DFT results

[DD-PBE0 on HSE06 geometries] wurtzite zinc oxide (P63mc, hexagonal), vacancy on the zinc sublattice next to aluminum replacing zinc (V_Zn–Al_Zn), charge +1, spin 1, about Cs symmetry, nucleus: Zn with 4 O at 1.94 to 2.00 Å, 2.0 Å from the atom with the most spin, mean of 2 alike, the higher in isotropic coupling's size of 2 such (remark: the isotropic part lacks core polarization): isotropic ⁶⁷Zn hyperfine coupling a = -10.1 MHz, axial ⁶⁷Zn hyperfine coupling b (A∥ = a + 2b) = -1.04 MHz
[r²SCAN on HSE06 geometries] IGZO (P2/m, monoclinic), nitrogen replacing oxygen next to aluminum replacing zinc (N_O–Al_Zn), Ga and Zn ordered in rows, charge +1, spin 1/2, on the O site with 2 Ga and 2 Zn at a mean 2.03 Å, about Cs symmetry, nucleus: Zn with 4 O at 1.93 to 2.03 Å, 2.55 Å from the atom with the most spin (remark: the isotropic part lacks core polarization): isotropic ⁶⁷Zn hyperfine coupling a = -18.0 MHz, axial ⁶⁷Zn hyperfine coupling b (A∥ = a + 2b) = 2.55 MHz
[PBEsol on HSE06 geometries] diamond cubic silicon, substitutional zinc next to substitutional germanium (Zn_Si–Ge_Si), charge +1, spin 3/2, about C3v symmetry, nucleus: Zn with 3 Si at 2.44 to 2.45 Å and 1 Ge at 2.49 Å, part of the defect and with the most spin (remark: the ground state is unsure; probably depends on the cell's size; sensitive to the k-mesh; the isotropic part lacks core polarization): isotropic ⁶⁷Zn hyperfine coupling a = -4.52 MHz, axial ⁶⁷Zn hyperfine coupling b (A∥ = a + 2b) = -0.02 MHz